DFT results

formula & space group & case & method & reciprocal of the direction-averaged inverse hole effective mass [m_e] & strain energy E$_s$ [meV per atom] & half-trace of the in-plane stress tensor (compression negative) [GPa] \\
\hline
yttrium scandium indium nitride (Y$_2$Sc$_2$InN$_5$) & R3m, no. 160 & -1.5% (11$\bar{2}$0) biaxial strain & DFT-PBE & 0.428 & 7.234 & -5.858 \\